trigonal Ge3S2Se (P-3m1)
functional: MACE-MPA-0 (machine-learned potential)
V/N: 21 A^3/atom

orthorhombic AlB2N3 (Fmm2), at 3 GPa
functional: rVV10
computed direct band gap: 3.535 eV